{"formula": "OH-terminated a-Al2O3, reconstructed, with 3.6 F/nm² substituted for OH", "case": "recoil ejection of AlF from the surface, outward-normal kick to the whole AlF group incl. shared ligands, 4 Al-O and 1 F-Al bonds to the surface, Al 2.39 Å below the highest atom, 1.11 nm² cell, 0 K, one trajectory, 28.56 eV recoil", "xc": "r2SCAN molecular dynamics", "remark": "a learned potential made the glass", "sphere-integrated magnetic moment on the AlF fragment after 42.89 fs [μB]": 0.16, "sphere-integrated magnetic moment on the AlF fragment after 51.81 fs [μB]": 0.33, "sphere-integrated magnetic moment on the AlF fragment after 63.55 fs [μB]": 0.11, "sphere-integrated magnetic moment on the AlF fragment after 74.8 fs [μB]": 0.09, "sphere-integrated magnetic moment on the AlF fragment after 87.94 fs [μB]": 0.08}
{"formula": "aluminum (100) (clean starting surface, added fluorine coverage 0.8 nm⁻²)", "case": "recoil ejection of AlF from the surface, collective kick of the AlF unit (shared ligands in) along the surface normal, outward, 8 Al–Al and 1 F–Al bonds to the surface, Al at −1.16 Å relative to the highest atom, 1.27 nm² cell, 0 K, one 3.124 eV trajectory", "xc": "r2SCAN molecular dynamics", "sphere-integrated magnetic moment on the AlF fragment after 15.23 fs [μB]": 0.00, "sphere-integrated magnetic moment on the AlF fragment after 30.71 fs [μB]": 0.00, "sphere-integrated magnetic moment on the AlF fragment after 48.32 fs [μB]": 0.00, "sphere-integrated magnetic moment on the AlF fragment after 68.95 fs [μB]": 0.00, "sphere-integrated magnetic moment on the AlF fragment after 90.76 fs [μB]": 0.00, "sphere-integrated magnetic moment on the AlF fragment after 121.82 fs [μB]": 0.00}